Calculated properties

When Cd2Mg5Hg3S8TeSe (Pm) is calculated with PBE+D3(BJ), the CBM effective mass is 0.15 m_e.

When hexagonal ThAg2 (P6/mmm) is calculated with r²SCAN, the enthalpy of formation is -0.2 eV/atom.

We ran HSE06@PBE on willemite-II Si3N4 and found that its calculated widest DOS gap near the Fermi level E_F is 5.582 eV and its calculated E_LUMO − E_HOMO is 5.582 eV. As measured, Si3N4 (amorphous) has a band gap of 5.0 eV (approximate value).

When the (001) surface of Si (Ia-3) (6.7 Å film, hydrogen-capped) is calculated with HSE03, the IP is 4.7 eV.

We ran rigid-ion Morse (force field) on rhombohedral Mg2TiSiO6 (R3) and found that its Hill-averaged shear modulus G_H is 98.79 GPa, its VRH Young's modulus is 256.4 GPa, its maximum zone-centre vibrational frequency of the computational cell is 883.6 cm⁻¹, its energy of mixing ΔE_mix (reference states: MgSiO3 and MgTiO3, both in space group R3c) is 15.12 meV atom⁻¹, its Hill-averaged Poisson ratio is 0.298 and its longitudinal acoustic velocity (polycrystalline average) is 9.472 km s⁻¹.

When FePdNi (Imm2) is calculated with MACE-MPA-0 (machine-learned potential), the enthalpy of formation is 0.0 eV/atom.

When monoclinic Ge2BiSb3Se8 (Cm) is calculated with r²SCAN (remark: doubtful: the gap is so narrow that the bands may be inverted), the harmonic mean of the directional hole effective masses is 0.171 m_e.

We ran LDA on the (010) surface of TaNbCN (Cm) (7.5 Å film) and found that its electron work function is 4.1 eV.

When a (001)-oriented film of MgO (about 8 Å thick) is calculated with PBE+D3, the IP is 5.4 eV.

We ran LDA on a nanosheet of WMoS3Se (remark: doubtful) and found that its IP is 6.1 eV.

We ran PBEsol on tantalum-site titanium (Ti_Ta) in rhombohedral Li2TaNbO6 (R3) (1 in 4) and found that its energy of substitution is 2.4 eV.

We ran AM05 on the (100) surface of tetragonal Pt3In5Ga (I-4m2) (4.5 Å film) and found that its electron work function is 4.1 eV.

We ran PBEsol on orthorhombic W2CrMoO12 (Pmm2) and found that its density ρ is 5.393 g/cc, its mean nearest-neighbour (NN) spacing is 1.744 Å, its cell parameter a is 5.469 Å, its cell parameter along the b axis is 7.221 Å, its length of lattice vector c is 5.517 Å and its average distance d_avg from Mo to the 4 nearest atoms is 1.778 Å.

When rhombohedral MnS (R-3m) is calculated with SCAN, the maximum atom-resolved spin moment is 4.349 μ_B. Experiment gives MnS (α, Fm-3m) an ordered moment of 5 μB (for Mn, low temperature, neutron diffraction).

We ran HSE06@PBE on the (010) surface of monoclinic GaAl2As2P (Cm) (10.0 Å film) and found that its conduction band minimum below the vacuum level is 4.2 eV.

We ran PBE on the (100) surface of CsCNS (Pnma) (4.1 Å film) and found that its IP is 5.7 eV.

We ran r²SCAN on rocksalt BaO (Fm-3m) and found that its cell volume per atom is 21 Å³/atom.

We ran PBEsol on gallium-site cadmium (Cd_Ga) in rhombohedral In2GaAlAs4 (R3m) (1 in 4) and found that its cell parameter a is 4.164 Å, its length of lattice vector c is 41.06 Å, its doped-site bond distance d_avg, averaged over the 4 nearest neighbours is 2.594 Å and its per-atom volume change ΔV/V_0 is 0.889 %.

We ran PBEsol on WMoS2O2 (Cmmm) and found that its cell volume per atom is 14 Å³/atom.

When rhombohedral Ti2AlGaO6 (R3) is calculated with PBEsol, the enthalpy of formation is -2.6 eV/atom.

We ran r²SCAN on the (001) surface of alpha-NaHg (8.0 Å film) (remark: doubtful: it includes the strain energy of another functional's geometry) and found that its surface energy σ is 0.3 J/m^2.

When monoclinic CdHgIn2Al2O8 (Pm) is calculated with PBE, the enthalpy of formation is -1.7 eV/atom.

We ran MACE-MPA-0 (machine-learned potential) on monoclinic FeCo2NiPd4 (Pm) and found that its cell volume per atom is 14 Å³/atom.

When the (001) surface of monoclinic NbW (P2_1/m) (21.2 Å film) is calculated with PBEsol (remark: doubtful: it includes the strain energy of another functional's geometry), the surface energy σ is 3.0 J/m^2.